Computed values

* Co [P63/mmc], H trapped at a vacancy, ferromagnetic, vacancies in equilibrium, under 1 bar of H2, if no compound forms: r2SCAN on rescaled RPBE geometries (remark: not checked against measurements; this functional tends to overestimate metals' moments) log10 of the hydrogen solubility (atoms per host atom) at 100 °C -25.8, log10 of the hydrogen solubility (atoms per host atom) at 400 °C -15.4, log10 of the hydrogen solubility (atoms per host atom) at 800 °C -10.5
* palladium silicide [P-62m], H_i defect, under 1 bar of H2, if no compound forms: RPBE on rescaled r2SCAN geometries (remark: not checked against measurements) log10 of the hydrogen solubility (atoms per host atom) at 100 °C -13.4, log10 of the hydrogen solubility (atoms per host atom) at 400 °C -8.7, log10 of the hydrogen solubility (atoms per host atom) at 800 °C -6.5
* niobium [Im-3m], H_i defect, under 1 bar of H2, if no compound forms: RPBE on rescaled r2SCAN geometries (remark: beyond the dilute limit, so only a formal value) log10 of the hydrogen solubility (atoms per host atom) at 100 °C 0.3, log10 of the hydrogen solubility (atoms per host atom) at 400 °C -1.1, log10 of the hydrogen solubility (atoms per host atom) at 800 °C -1.8
* VC [Fm-3m], interstitial H, under 1 bar of H2, if no compound forms: r2SCAN+rVV10 on rescaled r2SCAN geometries (remark: not checked against measurements; run without spin, though r2SCAN would give the crystal moments) log10 of the hydrogen solubility (atoms per host atom) at 100 °C -26.6, log10 of the hydrogen solubility (atoms per host atom) at 400 °C -16.1, log10 of the hydrogen solubility (atoms per host atom) at 800 °C -11.3
* tungsten mononitride [Pm-3m], H_i defect, under 1 bar of H2, if no compound forms: r2SCAN+rVV10 on rescaled r2SCAN geometries (remark: not checked against measurements) log10 of the hydrogen solubility (atoms per host atom) at 100 °C -4.6, log10 of the hydrogen solubility (atoms per host atom) at 400 °C -4.3, log10 of the hydrogen solubility (atoms per host atom) at 800 °C -4.2
* VSi2 [P6222], interstitial H, under 1 bar of H2, if no compound forms: RPBE on rescaled r2SCAN geometries (remark: not checked against measurements) log10 of the hydrogen solubility (atoms per host atom) at 100 °C -17.9, log10 of the hydrogen solubility (atoms per host atom) at 400 °C -11.6, log10 of the hydrogen solubility (atoms per host atom) at 800 °C -8.6
* Os [P63/mmc], interstitial H, under 1 bar of H2, if no compound forms: r2SCAN+rVV10 on rescaled r2SCAN geometries log10 of the hydrogen solubility (atoms per host atom) at 100 °C -15.3, log10 of the hydrogen solubility (atoms per host atom) at 400 °C -10.0, log10 of the hydrogen solubility (atoms per host atom) at 800 °C -7.5
* Pd [Fm-3m], interstitial H, under 1 bar of H2, if no compound forms: r2SCAN+rVV10 on rescaled r2SCAN geometries (remark: run without spin, though r2SCAN would give the crystal moments; beyond the dilute limit, so only a formal value) log10 of the hydrogen solubility (atoms per host atom) at 100 °C 0.4, log10 of the hydrogen solubility (atoms per host atom) at 400 °C -0.7, log10 of the hydrogen solubility (atoms per host atom) at 800 °C -1.2